Simulation summary

compound	case	method	average nearest-neighbour interatomic distance [Å]	distance between the outermost atomic planes [Å]	min. Sb–1NN distance [Å]	longest Sb–X distance (X = first-shell neighbor) [Å]
SnGeSb4Te8	sheet, +2% uniaxial strain along a shortest lattice vector, other dimensions held	PBE	3.027	10.92	2.983	3.267